Calculated properties

crystal; symmetry; system; method; result
LiMg2Pt intermetallic; Fm-3m; +1% biaxial strain in the (001) plane, other dimensions held; PET-OMAD-S (machine-learned potential); lowest zone-center optical phonon frequency (negative if imaginary) 149.2 cm^-1
γ-AlTi; -; at 9 GPa; EAM (force field); lowest zone-center optical phonon frequency (negative if imaginary) 311.8 cm^-1
AlAsBBi; P3m1; -; SevenNet-l3i5 (machine-learned potential); lowest zone-center optical phonon frequency (negative if imaginary) 68.30 cm^-1
Al2PAs; R3m; +3% uniaxial strain along [0001]; GGA-PBEsol; "lowest zone-center optical phonon frequency (negative if imaginary) 89.86 cm^-1; direction-averaged optical dielectric constant 9.041"
L10 NiFe; P4/mmm; -2% biaxial strain in the (001) plane; EAM (force field); lowest zone-center optical phonon frequency (negative if imaginary) 356.2 cm^-1
ZrVMn intermetallic; Imma; -; SevenNet-0 (machine-learned potential); lowest zone-center optical phonon frequency (negative if imaginary) 88.01 cm^-1
B2 AlRu; -; +2% uniaxial strain along [111]; GGA-PBE; lowest zone-center optical phonon frequency (negative if imaginary) 282.0 cm^-1
AsFe3Ni3P2; Pm; -; MACE-MPA-0 (machine-learned potential); lowest zone-center optical phonon frequency (negative if imaginary) 81.56 cm^-1